{"compound": "nickel monoaluminide", "space_group": "P213", "method": "r²SCAN", "density [g/cm^3]": 5.931, "average distance from each atom to its closest neighbor [angstrom]": 2.389, "cell length a [angstrom]": 4.578, "average Ni-site bond length (7 nearest neighbors) [angstrom]": 2.453, "experimental value": "NiAl (Pm-3m): density 5.86 g/cm³"}
{"compound": "Al1 Au1 Hg2 S4", "space_group": "I-42m", "method": "HSE", "density [g/cm^3]": 6.699, "average distance from each atom to its closest neighbor [angstrom]": 2.376, "cell length a [angstrom]": 5.762, "cell parameter along the c axis [angstrom]": 11.25, "average Au-site bond length (4 nearest neighbors) [angstrom]": 2.540}
{"compound": "Ga1 Rh4 Ti1 Zn2", "space_group": "P4/mmm", "method": "r²SCAN", "density [g/cm^3]": 10.10, "average distance from each atom to its closest neighbor [angstrom]": 2.596, "cell length a [angstrom]": 4.235, "cell parameter along the c axis [angstrom]": 6.049, "average Ga-site bond length (8 nearest neighbors) [angstrom]": 2.590}
{"compound": "Ga1 Na1 S1 Te1", "space_group": "Cc", "method": "GGA-PBEsol", "density [g/cm^3]": 3.853, "average distance from each atom to its closest neighbor [angstrom]": 2.484, "cell length a [angstrom]": 9.340, "b lattice parameter [angstrom]": 9.799, "cell parameter along the c axis [angstrom]": 6.348, "conventional unit-cell parameter β [°]": 131.5}
{"compound": "Bi2 Ge1 S1", "space_group": "I-42d", "method": "r²SCAN", "density [g/cm^3]": 6.319, "average distance from each atom to its closest neighbor [angstrom]": 2.806, "cell length a [angstrom]": 6.151, "cell parameter along the c axis [angstrom]": 14.52, "average Bi-site bond length (4 nearest neighbors) [angstrom]": 2.834}
{"compound": "Au1 In2 La3", "space_group": "P4/mmm", "method": "r²SCAN", "density [g/cm^3]": 7.897, "average distance from each atom to its closest neighbor [angstrom]": 3.351, "cell length a [angstrom]": 3.771, "cell parameter along the c axis [angstrom]": 12.47, "average In-site bond length (14 nearest neighbors) [angstrom]": 3.648}
{"compound": "Ge3 Lu4 O14 Si1", "space_group": "R-3m", "method": "r²SCAN", "density [g/cm^3]": 8.411, "average distance from each atom to its closest neighbor [angstrom]": 1.925, "cell length a [angstrom]": 6.888, "cell parameter along the c axis [angstrom]": 16.86, "average distance from the Lu site to its first coordination shell [angstrom]": 2.322}
{"compound": "manganese carbodiimide", "space_group": "P-6m2", "method": "GGA-PBEsol", "density [g/cm^3]": 3.596, "average distance from each atom to its closest neighbor [angstrom]": 1.476, "cell length a [angstrom]": 3.263, "cell parameter along the c axis [angstrom]": 9.508, "average Mn-site bond length (6 nearest neighbors) [angstrom]": 2.202}
{"compound": "Cs3 K1 S2", "space_group": "P-4m2", "method": "r²SCAN", "density [g/cm^3]": 3.249, "average distance from each atom to its closest neighbor [angstrom]": 3.451, "cell length a [angstrom]": 5.663, "cell parameter along the c axis [angstrom]": 8.000, "avg. distance from Cs to its 4 NNs [angstrom]": 3.484}
{"compound": "Cl1 F1 Rb1", "space_group": "I4/mmm", "method": "HSE", "density [g/cm^3]": 3.011, "average distance from each atom to its closest neighbor [angstrom]": 2.430, "cell length a [angstrom]": 4.022, "cell parameter along the c axis [angstrom]": 19.08, "average Cl-site bond length (2 nearest neighbors) [angstrom]": 2.255}
{"compound": "Al4 As4 Ga1 N1", "space_group": "I-4", "method": "r²SCAN", "density [g/cm^3]": 4.173, "average distance from each atom to its closest neighbor [angstrom]": 2.190, "cell length a [angstrom]": 8.509, "cell parameter along the c axis [angstrom]": 5.401, "average distance from the Al site to its first coordination shell [angstrom]": 1.953}
{"compound": "C6 Ta5 Ti1", "space_group": "P-3m1", "method": "r²SCAN", "density [g/cm^3]": 12.94, "average distance from each atom to its closest neighbor [angstrom]": 2.218, "cell length a [angstrom]": 3.143, "cell parameter along the c axis [angstrom]": 15.37, "average Ti-site bond length (6 nearest neighbors) [angstrom]": 2.203}
{"compound": "Cd1 K1 Li1 S2", "space_group": "P2/c", "method": "r²SCAN", "density [g/cm^3]": 2.820, "average distance from each atom to its closest neighbor [angstrom]": 2.498, "cell length a [angstrom]": 7.209, "cell parameter along the c axis [angstrom]": 6.647, "conventional unit-cell parameter β [°]": 104.5}
{"compound": "Al2 Ba1 Pt1 Si1", "space_group": "I4mm", "method": "r²SCAN", "density [g/cm^3]": 6.537, "average distance from each atom to its closest neighbor [angstrom]": 2.693, "cell length a [angstrom]": 4.375, "cell parameter along the c axis [angstrom]": 11.00, "average Al-site bond length (4 nearest neighbors) [angstrom]": 2.628}
{"compound": "Co1 Fe1 Re1", "space_group": "P3m1", "method": "GGA-PBEsol", "density [g/cm^3]": 13.76, "average distance from each atom to its closest neighbor [angstrom]": 2.493, "cell length a [angstrom]": 2.607, "cell parameter along the c axis [angstrom]": 6.173, "average Co-site bond length (12 nearest neighbors) [angstrom]": 2.563}
{"compound": "Ta5Fe", "space_group": "Cmmm", "method": "r²SCAN", "density [g/cm^3]": 15.98, "average distance from each atom to its closest neighbor [angstrom]": 2.743, "cell length a [angstrom]": 4.526, "b lattice parameter [angstrom]": 9.796, "cell parameter along the c axis [angstrom]": 4.503, "average distance from the Ta site to its first coordination shell [angstrom]": 2.949}
{"compound": "Co2 Fe1 Si1", "space_group": "Fm-3m", "system": "-2.4% uniaxial strain along [001]", "method": "r²SCAN", "density [g/cm^3]": 7.694, "average distance from each atom to its closest neighbor [angstrom]": 2.419, "shortest Si–neighbor distance in the first coordination shell [angstrom]": 2.419, "d_max from Si to its first coordination shell [angstrom]": 2.419, "avg. transverse strain εT [%]": 0.813}
{"compound": "S1 Se1 Sn1 Zn1", "space_group": "Cm", "method": "GGA-PBEsol", "density [g/cm^3]": 4.711, "average distance from each atom to its closest neighbor [angstrom]": 2.431, "cell length a [angstrom]": 14.40, "b lattice parameter [angstrom]": 3.838, "cell parameter along the c axis [angstrom]": 8.912, "conventional unit-cell parameter β [°]": 122.3}
{"compound": "Bi1 In1 S2", "space_group": "R3m", "method": "GGA-PBEsol", "density [g/cm^3]": 6.249, "average distance from each atom to its closest neighbor [angstrom]": 2.845, "cell length a [angstrom]": 3.994, "average Bi-site bond length (6 nearest neighbors) [angstrom]": 2.831}
{"compound": "Al1 Cu1", "space_group": "P4mm", "method": "r²SCAN", "density [g/cm^3]": 5.684, "average distance from each atom to its closest neighbor [angstrom]": 2.548, "cell length a [angstrom]": 2.825, "cell parameter along the c axis [angstrom]": 13.26, "average Cu-site bond length (12 nearest neighbors) [angstrom]": 2.641, "experimental value": "Al1 Cu1 (η, C2/m): density 5.31 g/cm³"}
{"compound": "Lu3AsS2", "space_group": "P-3m1", "method": "r²SCAN", "density [g/cm^3]": 8.977, "average distance from each atom to its closest neighbor [angstrom]": 2.726, "cell length a [angstrom]": 3.882, "cell parameter along the c axis [angstrom]": 9.408, "average Lu-site bond length (6 nearest neighbors) [angstrom]": 2.736}
{"compound": "S1 Sn5 Te4", "space_group": "R-3m", "method": "r²SCAN", "density [g/cm^3]": 6.168, "average distance from each atom to its closest neighbor [angstrom]": 3.107, "cell length a [angstrom]": 4.429, "cell parameter along the c axis [angstrom]": 54.00, "average Sn-site bond length (6 nearest neighbors) [angstrom]": 3.130}
{"compound": "Ir1 O8 W3", "space_group": "Immm", "method": "r²SCAN", "density [g/cm^3]": 10.85, "average distance from each atom to its closest neighbor [angstrom]": 1.976, "cell length a [angstrom]": 5.610, "b lattice parameter [angstrom]": 6.869, "cell parameter along the c axis [angstrom]": 6.923, "avg. distance from Ir to its 6 NNs [angstrom]": 2.040}
{"compound": "Nb2 Se3 Te1", "space_group": "P-6m2", "method": "rVV10", "density [g/cm^3]": 6.300, "average distance from each atom to its closest neighbor [angstrom]": 2.692, "cell length a [angstrom]": 3.548, "cell parameter along the c axis [angstrom]": 26.61, "average Nb-site bond length (6 nearest neighbors) [angstrom]": 2.692}